Simulation summary

[r2SCAN meta-GGA] Ti3MoIr2 (space group P-3m1), (10-12) surface: work function = 3.75 eV
[r2SCAN+rVV10] GdSbTe3 (space group R3m, #160): barrier to sliding = 3.67 meV/Å²
[r2SCAN meta-GGA] Sr3BiN (space group Pm-3m, #221): density = 5.66 g/cm³, energy above competing phases = -167 meV/atom, cohesive energy = 3.56 eV/atom
[r2SCAN meta-GGA] Sc3Sn(0001) (space group P6_3/mmc, #194): work function = 3.70 eV
[r2SCAN meta-GGA] Cd2SiS4 (space group I-4, #82): net moment = 0.00 μB/atom
[r2SCAN meta-GGA] Sc7V8TcO32 (space group C2, #5): energy of formation = -2.96 eV/atom
[r2SCAN meta-GGA] NaCa3Pd8 (space group R3m, #160): energy of formation = -0.62 eV/atom
[DFT-LDA] Y2Ni5Si3 (space group Ibam, #72), compare: elements: theoretical band gap in LDA = 0.00 eV
[r2SCAN meta-GGA] Y2CdGe2 (space group P4/mbm), (221) surface: surface energy = 1.19 J/m2
[r2SCAN meta-GGA] Cu3In (space group Pmmn, #59): volume = 13.8 Å³/atom
[r2SCAN meta-GGA] Li2Cd2O3 (space group R-3m, #166): bulk modulus = 122 GPa
[r2SCAN+U] GeV2O6 (space group P-1, #2): shear modulus = 70 GPa, Young's modulus = 182 GPa